Simulation summary

Crystal & Symmetry & System & Theory & Remark & Result \\
\hline
hexagonal 4H-SiC(11-20), initially bare, with Cl adsorbed at 18.6 per nm² & - & 1.07 nm² supercell & HSE06//r²SCAN+rVV10 & a rebuilt layer, which a real surface needn't reach; r2SCAN+rVV10 missed its lab check on level shifts & shift of the vacuum level from the unmodified surface, relative to the potential deep in the slab -0.01 eV \\
Pt & Fm-3m & Mo on Pt's site at the 1/2⟨110⟩ 60° dislocation, Burgers vector 1/2⟨110⟩, line along ⟨110⟩, glide plane (111), one defect per 8.3 Å of line & PBEsol & - & Mo nearest-neighbour distance in bulk 2.73 Å; Löwdin atomic charge on Mo (bulk) 0.22 e \\
β-Si3N4(10-10) with 4.5 NH2 and 4.5 NH per nm² & - & etch step (*N)3SiF + HF(g) + H2O(g) → (*N)2SiF2 + *NH + H2O(g) (HF breaking the Si-N back bond, with H2O as the proton's relay), 1.32 nm² cell & HSE06-D3(BJ)//r²SCAN+rVV10 & - & calculated pre-reaction bandgap of the thin slab with surface states 4.86 eV; energy of the highest occupied state of the initial slab, referenced to vacuum -5.67 eV; lowest unoccupied level of the slab relative to the vacuum level before reaction -0.81 eV; calculated E_g (thin slab with surface states, after the step, any gaseous product desorbed) 4.78 eV; position of the slab's highest occupied electronic level after the step and loss of any gaseous product (vacuum level set to zero) -5.60 eV; E_LUMO − E_vac of the slab (after the step, any gaseous product desorbed) -0.81 eV \\
monoclinic HfO2 & P2_1/c, #14 & Br substitutional on O, Wyckoff 4e, neighbour shell 3 × Hf + 1 × O, d_avg = 2.19 Å & r²SCAN with HSE06 band edges & an unsure finite-size correction; the host's gap may be too narrow; this method missed its lab check & transition level (+3/+1) above E_v 0.86 eV; transition level (+3/+1) below E_c 4.83 eV \\
clean (100) surface of TiN & - & surface Ti atom (bonded to 5 N, and to C of the adsorbate; 0.1 Å below the adsorbate-free surface's top heavy atom) beside intact adsorbed CF2, coverage = 0.86/nm2 & r²SCAN ΔSCF on r²SCAN+rVV10 geometries & its lab check passed, but had no case like this; its calibration, in a metal, may not carry over & Ti 2p3/2 binding energy (referenced to the Fermi level, calibrated to one measured line) 454.84 eV \\
α-quartz SiO2(10-10) with 7.6 vicinal silanols per nm² & - & ordered monolayer of the aminosilane C12H29NSi (O-H* + R-SiMe2(NMe2) → O-SiMe2R* + HNMe2, R = octyl), 2.55 molecules per nm², 2 per cell & BEEF-vdW on rev-vdW-DF2 geometries & not checked against measurements & monolayer formation energy per molecule from the uncoated substrate and the vapor (negative values favorable) -1.06 eV \\
melt-quenched amorphous InGaZnO4 (quench rate 3 K/ps) & - & O atom (bonded to 1 In, 1 Ga and 2 Zn; 2.50 Å from the defect) at an O vacancy with one H 2.4 Å away (charge -1; as H on metal; the missing O was bonded to 2 Ga and 1 Zn; the metals nearest to the vacant site are Zn at 1.4 Å, Ga at 1.4 Å, Ga at 2.0 Å, Zn at 3.4 Å and Zn at 3.7 Å) & r²SCAN & such values missed their lab check; a learned potential made the glass; it may ionize in a larger cell; metals trap two of the electrons, and in HSE06 such forms are almost never as stable as charge +1 & ¹⁷O C_Q 1.96 MHz; electric field gradient asymmetry parameter 0.53 \\
the reaction SiH(CH3)3* → SiH(CH3)2* + CH3* on Ru(0001) precovered with 2.5 acac per nm² & - & 1.59 nm² cell, acac: acetylacetonate & harmonic transition-state theory on rev-vdW-DF2 & this method missed its lab check on clean surfaces' barriers; the saddle has no imaginary mode on a rigid slab; DFT didn't follow the whole path; an earlier saddle may be higher; may be too fast, as any rise to the separated fragments isn't counted & log10(k_f/s⁻¹) at 200 °C 2.8; log10(k_f/s⁻¹) at 300 °C 4.0; log10(k_f/s⁻¹) at 400 °C 4.8 \\
gaseous ZrCl2(NMe2)2 & - & name: dichlorobis(dimethylamido)zirconium & binary-encounter-Bethe (BEB) theory on G0W0 levels//ωB97X-D3(BJ) & not checked against measurements & electron-impact ionization rate constant (Maxwellian EEDF, T_e = 2 eV) 7.8e-16 m³/s; electron-impact ionization rate constant (Maxwellian EEDF, T_e = 3 eV) 6.2e-15 m³/s; electron-impact ionization rate constant (Maxwellian EEDF, T_e = 5 eV) 4e-14 m³/s; electron-impact ionization rate constant (Maxwellian EEDF, T_e = 10 eV) 2e-13 m³/s \\
Nb & Im-3m, #229 & migration of the Rh interstitial & PBEsol on r²SCAN geometries & not checked against measurements; activation energies built on it missed their lab check & migration barrier in all three dimensions 0.12 eV \\
bare CoSi2(111), ending in a Si-Co-Si trilayer & - & ordered monolayer of the thiol C6H6S (R-SH → RS* + ½ H2, R = phenyl) & BEEF-vdW on rev-vdW-DF2 geometries & this kind of calculation missed its lab check & surface coverage giving the lowest energy per molecule, out of 3.28 and 4.1 3.28 molecules/nm² \\
Pt on Si's site near the interface of SiO2 on Si(001) & - & 3.6 Å into the Si from interface 1 & HSE06 & one site in one model & energy of the 0/-1 charge transition level above the valence-band maximum of silicon 0.83 eV \\